Computed values

| compound | space group | case | theory | QTAIM charge of the Cd atom with the defect in the +3 charge state [e] | QTAIM charge of the Cd atom with the defect in the +2 charge state [e] | QTAIM charge of the Cd atom with the defect in the 0 charge state [e] | QTAIM charge of the Cd atom with the defect in the -2 charge state [e] |
|---|---|---|---|---|---|---|---|
| silicon carbodiimide nitride (Si2CN4) | Aea2, #41 | Cd_C | r²SCAN | 1.23 | 0.63 | 0.41 | 0.98 |